Computed values

Ti2PtS4Se2 in #156 / r²SCAN+D3(BJ) / lowest q = 0 optical phonon frequency ν_opt (minus sign if imaginary): 25.61 cm⁻¹
RbK2LaBr6 in #146, on the lattice of RbK2LaI6 / DFT (PBEsol) / lowest q = 0 optical phonon frequency ν_opt (minus sign if imaginary): 16.39 cm⁻¹ / average ε∞: 2.415 / n_avg (long-wavelength limit, mean over directions): 1.554 / signed birefringence (nε − nω): -0.007